MACE-MPA-0 (machine-learned potential) gives tetragonal U2BiN2 [I4/mmm] (+0.8% biaxial strain in the (001) plane) an energy relative to the unstrained cell of 1.394 meV/atom and a mean in-plane stress, positive in tension of 1.449 GPa. B3PW91 gives trigonal Ti3Pt2NiSi3 [P3m1] a calculated band gap of 1.80 eV. r2SCAN+rVV10 predicts that Fe4PtPdNi2 [Cmmm] has a volume of 12.4 Å³/atom. r2SCAN+rVV10 predicts that Mg4Bi2O [I4/mmm] (remark: doubtful: the gap is so narrow that the bands may be inverted) has a hole mass (harmonic mean over directions) of 0.275 m_e.